First-principles data

| crystal | symmetry | case | theory | remark | result |
|---|---|---|---|---|---|
| cuprite Cu2O | - | H–Zn complex (H_{i}–Zn_{Cu}), global-minimum configuration found for each charge state | DD-r2SCAN | not checked against measurements | (-1/0) CTL above the VBM 1.70 eV; pressure dependence of the (0/-1) level above EV, d(ET − EV)/dP -59 meV/GPa; d(EC − ET)/dp, 0/-1 level 79 meV/GPa |
| conversion of adsorbed CH3CH2I to adsorbed CH2CH2I plus adsorbed hydrogen on Rh(111) covered beforehand by 1.3 hfac per nm² | - | 1.57 nm² cell, hfac: hexafluoroacetylacetonate | RPBE//rev-vdW-DF2 | any barrier to entering the layer is left out; further bonds break past the saddle | transition-state energy referenced to the vapor-phase reactant 0.64 eV |
| HBr adsorbed on Si(111), with one F on each top Si atom | - | coverage 0.87 per nm², intact | RPBE-D3//r2SCAN+rVV10 | not checked against measurements; an idealized termination | energy of adsorption, negative when adsorption is favorable -0.10 eV |
| gas-phase ion-pair formation e⁻ + Mg(NMe2)(OH) → Mg(OH)⁻ + NMe2⁺ (rearranged) + e⁻ | - | - | PBE0-D3(BJ)//ωB97X-D3(BJ) | not checked against measurements | thermodynamic threshold (T = 0 K) 7.42 eV |
| HfZrO4 | Pc | Pt on Hf's site, polar orthorhombic phase, Hf and Zr in alternate (001) planes, charge +1, spin 1/2, about C1 symmetry | DD-PBE0 on HSE06 geometries | - | total hafnium spin population 0.00 electrons; total oxygen spin population 0.71 electrons; total platinum spin population 0.29 electrons; total zirconium spin population 0.00 electrons |
| amorphous oxide with a metal composition of In:Ga:Zn = 3:2:1 | - | O atom (bonded to 1 In and 2 Ga; to 2 In and 2 Ga without the defect; 2.29 Å from the defect) at an O vacancy (charge 0; the missing O was bonded to 1 In and 2 Ga; nearest metals Ga at 1.5 Å, In at 1.9 Å, Ga at 2.2 Å, Ga at 3.4 Å and Ga at 3.5 Å) | r2SCAN meta-GGA | such values missed their lab check; a learned potential made the glass | C_Q(¹⁷O) 5.57 MHz; EFG asymmetry parameter η 0.16 |
| a-GeSe2 | - | one He atom | r2SCAN on r2SCAN+rVV10 geometries | not checked against measurements; a learned potential made the glass | insertion energy at the most favorable site (from the gas phase, negative when bound, median across 5 cells) 0.02 eV |
| AlN | - | Ti–Si complex (Ti_{Al}–Si_{Al}), q = 0, point group C1 | HSE06 at r2SCAN's lattice | - | ⟨d(Si–N)⟩ over 3 N neighbors of the defect Si 1.758 Å |
| amorphous oxide with a metal composition of In:Ga:Zn = 3:1:1 | - | H atom (neighbours Zn at 1.63 Å (which has 3 O), Ga at 1.79 Å (4 O); nearest O at 2.47 and 2.49 Å) at interstitial H (charge -1; as H on metal; nearest metals Zn at 1.6 Å, Ga at 1.8 Å, In at 3.1 Å, In at 3.3 Å and In at 3.3 Å) | LAK on r2SCAN geometries | such values missed their lab check, which had only other elements; a learned potential made the glass; usually not the lowest form at this charge | ²H quadrupole coupling C_Q (eQV_zz/h) 0.068 MHz; EFG asymmetry parameter η 0.31 |
| V_O–Cl pair near the SiO2/GaN heterointerface on the polar faces | - | Ga-face (0001) GaN/a-SiO2 interface 1, 0.7 Å into the SiO2 | HSE06 hybrid DFT | one site in one model; not checked against measurements | energy of reaction for passivation, with the atomic chemical potential fixed by Cl2 molecules and EF at the centre of the GaN band gap (negative if energy is released) -2.78 eV; defect passivation reaction energy from HCl evolving 1/2 H2, exothermic negative, EF at midgap of GaN -1.80 eV |
| cubic ZnS | - | N-on-S substitution, total magnetic moment 1 μB for q = 0 and 0 μB for q = -1 | r2SCAN meta-GGA | one vibration describes it poorly; one charge would lose its carrier to a band; from an extrapolated curve; such barriers missed their lab check, and real ones can be far lower | classical h⁺ capture barrier (CCD curve crossing, q_initial = -1) 0.13 eV |
| polar orthorhombic ZrO2 (space group Pca2_1) with 6.25% of the cations replaced by Ca and 6.25% by Mo | - | all stresses relaxed to zero, one SQS model Zr28Ca2Mo2O64, homogeneous (not domain-wall) switching with polar and spacer layers swapped | r2SCAN+rVV10 | - | average volume per cation in the transition-state structure 34.30 Å3; calculated VBM–CBM gap (at the transition state) 2.31 eV |
| amorphous oxide with a metal composition of In:Ga:Zn = 1:3:2 | - | O atom (bonded to 2 Ga and 1 Zn; 3.35 Å from the defect) at an O vacancy (charge 0; the missing O was bonded to 2 In and 1 Ga; nearest metals In at 1.3 Å, In at 1.8 Å, Ga at 2.9 Å, Zn at 3.3 Å and Zn at 3.5 Å) | r2SCAN meta-GGA | such values missed their lab check; a learned potential made the glass | C_Q(¹⁷O) 5.02 MHz; EFG asymmetry parameter η 0.38 |
| amorphous InGaO_x (In/Ga = 1/5) | - | O atom (bonded to 1 In and 2 Ga; 3.66 Å from the defect) at an O vacancy (charge 0; the missing O was bonded to 1 In and 2 Ga; nearest metals Ga at 1.6 Å, Ga at 2.1 Å, In at 2.2 Å, Ga at 3.0 Å and Ga at 3.3 Å) | LAK on r2SCAN geometries | such values missed their lab check; a learned potential made the glass | C_Q(¹⁷O) 4.95 MHz |
| monoclinic ZrO2 | #14 | Ga–Ga complex (Ga_{Zr}–Ga_{Zr}), charge state -2 | r2SCAN meta-GGA | - | Bader charge of one O atom 1.1 Å from the defect center -1.30 e; O Bader charge (mean of 2 atoms, 2.1 Å from defect centre) -1.29 e; Bader charge of one O atom 2.4 Å from the defect center -1.30 e; Bader charge of one O atom 2.7 Å from the defect center -1.34 e; Bader charge of one Zr atom 2.9 Å from the defect center 2.65 e; O Bader charge (mean of 2 atoms, 2.9 Å from defect centre) -1.34 e |
| antiparallel bilayer of GaSe-type AlS on PtS2 with its upper layer shifted 1/6 of the cell's long diagonal from AbC CbbC stacking | - | notation read upward, anions as capital letters, coherently strained to a shared lattice, AbC-AccA at 1/3 | r2SCAN+rVV10 | not checked against measurements | energy relative to AbC AccA stacking 45.49 meV per unit cell; distance from the top atomic plane of the lower layer to the bottom atomic plane of the upper layer 3.491 Å; ΔV (top vacuum − bottom vacuum) 109.4 mV |
| monoclinic (P21/c) HfO2 with Si on 6.25% of the cation sites and Sn on 6.25% of the cation sites | - | stress-free, one quasi-random Hf28Si2Sn2O64 cell | HSE06 on r2SCAN+rVV10 geometries | not checked against measurements | calculated VBM–CBM gap (counting any defect levels) 5.52 eV |
| reaction [Zr(OH)4(H2O)2] + C6H5NO2 ⇌ [Zr(C6H4NO2)(OH)3(H2O)] + 2 H2O in aqueous solution | - | ligand, in any protonation state: picolinate | ωB97M-V/SMD//B3LYP-D4 with no outer waters | not checked against measurements, and ωB97M-V/SMD's mean absolute error on binding constants is 9.3 log units | log_10 K (25 °C) 9.5; ΔG° of reaction at 25 °C -54.1 kJ/mol |
| clean C54 TiSi2(001) surface | - | C atom (bonded to N and 3 C; C-N 1.44 Å, C-C 1.54 Å) of intact adsorbed W(NtBu)2(NMe2)2, areal coverage of 0.64 per square nanometer | r2SCAN+rVV10 | the thin slab distorts; the surface is metastable, as it has a lower form; partly dissociated, with a bond stretched by over 18%; a bond of the surface opens | height above the topmost non-hydrogen atom of the adsorbate-free surface 3.7 Å |
| TiO(CH3CH(CH3)O) adsorption on N/Ti-terminated TiN(100) | - | - | rev-vdW-DF2 | - | d_min(Ti–N), adsorbate Ti to surface N 1.87 Å; shortest bond between an Ti atom of the adsorbate and an Ti atom of the surface 2.79 Å; d_min(O–Ti), adsorbate O to surface Ti 1.91 Å; C-C bond length of the adsorbed species 1.52 Å; length of the longest Ti-O bond within the adsorbed species 1.95 Å; intra-adsorbate C–O bond length 1.42 Å |
| wurtzite ZnS alloyed with Ca at 8.33% of the cation sites | - | unstressed, one Zn44Ca4S48 SQS, +P to −P along the lowest unconstrained path located, 48 f.u. switched | HSE06 on r2SCAN+rVV10 geometries | - | calculated VBM–CBM gap (at the transition state) 3.35 eV |
| wurtzite BeO | P63mc | Ge migration by the interstitial mechanism, path: the lowest for long-range travel within one plane, charge 0 | r2SCAN meta-GGA | a rival form or path lies close; not checked against measurements | ΔP_min, lowest principal value of the transition-state elastic dipole tensor less the orientational average of the ground-state one (P > 0 for expansion) -12.1 eV; ΔP2 (ΔP1 ≤ ΔP2 ≤ ΔP3), principal values of the saddle-point elastic dipole minus the orientation-averaged ground-state dipole, positive = expansive 11.6 eV; ΔP_max, largest principal elastic dipole of the transition state after subtracting the orientation-averaged ground-state dipole (positive for dilatation of the crystal) 15.2 eV |
| RuSi | Pm-3m | Os migration by the vacancy mechanism, on Ru's site, paired with a vacancy of Ru | optB86b-vdW on r2SCAN geometries | the same calculation in r2SCAN missed its lab check; sensitive to the numerical settings | diffusion activation energy at constant vacancy concentration 4.30 eV |
| amorphous In-Ga oxide (In:Ga = 1:2) | - | H atom (neighbours In at 1.84 Å (which has 4 O), In at 2.05 Å (5 O), Ga at 2.19 Å (3 O); nearest O at 2.64 and 2.72 Å) at an O vacancy holding one H (charge 0; as H on metal; the missing O was bonded to 2 In and 2 Ga; nearest metals Ga at 1.8 Å, In at 2.0 Å, In at 2.3 Å, Ga at 2.5 Å and Ga at 3.7 Å) | r2SCAN meta-GGA | not checked against measurements; a learned potential made the glass; it may ionize in a larger cell; this form is never the stable one in HSE06 | isotropic hyperfine constant A_iso of ¹H 75.6 MHz; principal ¹H hyperfine coupling constant of least magnitude 67.5 MHz; middle eigenvalue of the ¹H hyperfine matrix (ordered by magnitude) 69.1 MHz; principal hyperfine parameter Aii of ¹H (largest in magnitude) 90.2 MHz |
| elementary step MoBr2* + * → MoBr* + Br* on Mo5Si3(110) with Si termination | - | - | r2SCAN+rVV10//rev-vdW-DF2 | the same calculation in rev-vdW-DF2 missed its lab check | activation energy (Ea) relative to the adsorbed reactant state 1.46 eV |
| Br adsorbed on clean ZrN(100), coverage 4.8 nm⁻² | - | 0.84 nm² surface cell | rev-vdW-DF2//r2SCAN+rVV10 | - | electronic work function 5.61 eV; work function shift with respect to the unmodified surface 2.89 eV |
| tetragonal Ta | #136 | Mn_{i} diffusion | optB86b-vdW on r2SCAN geometries | not checked against measurements | transition-state solution energy of Mn, highest saddle, vs. elemental bulk Mn 2.85 eV |
| amorphous oxide with a metal composition of In:Ga:Zn = 10:1:1 | - | O atom (bonded to 4 In; 2.28 Å from the defect) at an O vacancy (charge +2; the missing O was bonded to 4 In; nearest metals In at 2.2 Å, In at 2.4 Å, In at 2.7 Å, In at 2.8 Å and In at 3.5 Å) | LAK on r2SCAN geometries | such values missed their lab check; a learned potential made the glass; the sign means little, as η is near 1 | C_Q(¹⁷O) 1.39 MHz |
| zinc-blende CdS | #216 | Mn interstitial | DD-RSH-CAM | this charge state isn't settled | nearest-neighbor Mn-S distance (charge state +2) 2.46 Å |
| Si–Si hydrolysis of SiH2F-SiH3 (silicon cluster model, aqueous, NH3-assisted) | - | associative attack at 1 molar etchant, with 3 more water molecules included explicitly | r2SCAN-D4/SMD//B3LYP-D4 | this method missed its lab check | largest free energy barrier at 25 °C measured from the reactants or any preceding minimum 36.7 kJ/mol; log10 of the per-bond transition state theory rate in s⁻¹ at 25 °C in 1 M etchant 6.4 |
| C2H5 adsorbed on Al-terminated Al3Ti(110) precovered with 10.7 C per nm² | - | 1.4 nm² cell | r2SCAN+rVV10//rev-vdW-DF2 | the same calculation in rev-vdW-DF2 missed its lab check on clean surfaces; the surface itself rearranges; the layer rearranges into a lower form than its reference; the layer has a lower arrangement that the search missed; may include a further rebuilding of the surface | formation energy with CH4(g) and H2(g) as reference states 0.16 eV; change in adsorbate binding energy from the clean surface (positive = weakened, negative = strengthened) -1.19 eV |
| GaN | - | Ta-on-Ga substitution, charge +1, spin 1/2, about Cs symmetry, nucleus: Ga with 4 N at 1.93 to 1.97 Å, 3.19 Å from the atom with the most spin | HSE06 hybrid DFT | the isotropic part lacks core polarization | ⁶⁹Ga A-tensor eigenvalue of least magnitude 168 MHz; gallium-69 hyperfine parameter along the principal axis of second-strongest coupling 168 MHz; principal value of A(⁶⁹Ga) with the greatest magnitude 182 MHz |